Simulation summary

crystal & symmetry & system & functional & remark & principal ⁴⁵Sc hyperfine value (smallest in size) [MHz] & principal ⁴⁵Sc hyperfine value (middle in size) [MHz] & principal ⁴⁵Sc hyperfine value (largest in size) [MHz] & core-polarization part of the isotropic ⁴⁵Sc hyperfine coupling [MHz] \\
\hline
wurtzite AlN & P63mc & defect pair of a scandium substitutional on aluminum and a nitrogen interstitial (Sc_Al–N_i), charge +2, spin 1/2, about Cs symmetry, nucleus: Sc with 6 N at 2.00 to 2.34 Å, part of the defect, 2.33 Å from the atom with the most spin & hybrid DFT (HSE06) & transition-metal guests' couplings missed their lab check & -11.9 & -14.8 & -16.6 & -1.64 \\
HfO2 & Pca21 & defect pair of a scandium substitutional on hafnium and a titanium substitutional on hafnium (Sc_Hf–Ti_Hf), charge 0, spin 1/2, about C1 symmetry, nucleus: Sc with 7 O at 2.05 to 2.38 Å, part of the defect, 2.38 Å from the atom with the most spin & hybrid DFT (HSE06) & transition-metal guests' couplings missed their lab check; a lower, rearranged state exists; the electron may be partly the host's own & -5.21 & -7.39 & -7.69 & 0.69 \\
4H-SiC & P63mc & Ga on Si's site next to Sc on Si's site, 4H polytype, charge -1, spin 1/2, on the hexagonal site of Si and the quasi-cubic site of Si, about Cs symmetry, nucleus: Sc with 4 C at 2.10 to 2.17 Å, part of the defect, 2.12 Å from the atom with the most spin & hybrid DFT (HSE06) & transition-metal guests' couplings missed their lab check & 12.9 & 18.8 & 115 & -16.1 \\
MgO & Fm-3m & scandium substitutional on magnesium (Sc_Mg), charge 0, spin 1/2, about D4h symmetry, nucleus: Sc with 6 O at 2.14 to 2.21 Å, part of the defect and with the most spin & hybrid DFT (HSE06) & transition-metal guests' couplings missed their lab check; the orbital term is left out, and may be large & -90.6 & -90.6 & -215 & -151 \\